DFT results

* K2Li4Ac2BiSb3 in Cm, at the lattice parameters of Rb2Li4Ac2BiSb3: HSE06 calculated smallest direct gap 1.103 eV
* Lu8O8H7F in R3m: DD-r2SCANH calculated smallest direct gap 5.186 eV
* Mg2ZrPbO6 in R3: HSE06 calculated smallest direct gap 4.138 eV, hole mass (harmonic mean over directions) 2.097 m_e
* C2F6S in P21/m: rev-vdW-DF2 calculated smallest direct gap 4.225 eV
* C4Cl4S3 in P-1, ε_biax = +0.75% in the (001) plane: PBE0 calculated smallest direct gap 4.043 eV
* TeP2O6F2 in P-3: HSE12s calculated smallest direct gap 5.235 eV
* C15H15N3O2 in P-1: HISS calculated smallest direct gap 2.322 eV, hole mass (harmonic mean over directions) 2.469 m_e
* zinc-blende BeTe, +1.6% biaxial (111) strain at constant perpendicular cell length: HSE06 calculated smallest direct gap 4.351 eV, hole mass (harmonic mean over directions) 0.290 m_e, energy relative to the unstrained cell 5.375 meV/atom, mean in-plane stress, positive in tension 2.335 GPa [experimental value: unstrained BeTe (F-43m): smallest direct gap 4.1 eV (298 K)]
* In3GaP2As2 in Amm2: HSE06 calculated smallest direct gap 0.803 eV
* In2GaAlO6 in Cm: PBE0@PBE calculated smallest direct gap 4.235 eV
* InAl5P2Sb4 in Cm: evGW@r2SCAN calculated smallest direct gap 1.165 eV
* Cs3NbO4 in Imm2, +0.75% biaxial strain in the (001) plane: vdW-DF3-opt2 calculated smallest direct gap 3.200 eV
* C5H3Br2N in Fmm2: evGW@r2SCAN calculated smallest direct gap 7.061 eV
* C2H2N4O12 in P21/c, ε_biax = -1.2% in the (010) plane: DD-RSH-CAM calculated smallest direct gap 9.339 eV
* zinc-blende BeS in F-43m, +2% biaxial strain in the (001) plane: RS-DDH calculated smallest direct gap 6.989 eV
* KInCl3 in R3: r2SCAN0 calculated smallest direct gap 4.581 eV
* BaGe3O4 in P-62c, ε_biax = +2.4% in the (10-10) plane: B3LYP calculated smallest direct gap 3.768 eV
* C9H8BrNO in P-1, at 8 GPa: optB88-vdW calculated smallest direct gap 2.615 eV
* Mg4ZnHgAs4 in P3m1: HSE06 calculated smallest direct gap 0.823 eV, median energy of the optical transitions 3.993 eV
* CoAsO4 in Pnc2: HSE06 calculated smallest direct gap 3.475 eV
* Zr2I5Br in Amm2, on the lattice of Zr2I5Cl: HSE06+D3(BJ) (remark: doubtful: a control may not isolate what it is meant to, or may not be quite as described) calculated smallest direct gap 0.847 eV
* RbLiTiF6 in P312: HSE06 calculated smallest direct gap 7.296 eV
* CsRb3Zn2Sn2 in Pm: HSE06 calculated smallest direct gap 0.947 eV
* C5H5Cl3Zr in P21/m, under 1.5 GPa pressure: HSE06+D3 calculated smallest direct gap 4.611 eV, hole mass (harmonic mean over directions) 2.672 m_e
* GeF4 in C2/c, +3% biaxial strain in the (010) plane, other dimensions held: DD-r2SCANH calculated smallest direct gap 13.38 eV
* InSc3N4 in R3m, +2.4% biaxial strain in the (0001) plane: evGW0@r2SCAN calculated smallest direct gap 2.543 eV
* Hf2Zr2SSe7 in P3m1: r2SCAN+rVV10 calculated smallest direct gap 1.364 eV
* Cd4HfSiO8 in P2/m: evGW@r2SCAN calculated smallest direct gap 3.016 eV
* Zn2Ge3O8 in C2/m: LDA calculated smallest direct gap 2.297 eV
* C10H10AuN2S8 in P-1: HSE06+D3(BJ) calculated smallest direct gap 0.405 eV
* Mg2TiO4 in P-3m1, at the lattice parameters of Mg2SiO4: HSE06 calculated smallest direct gap 6.158 eV
* La6AgAuO12 in C2/m, -4.5% biaxial (001) strain at constant perpendicular cell length: r2SCAN calculated smallest direct gap 1.747 eV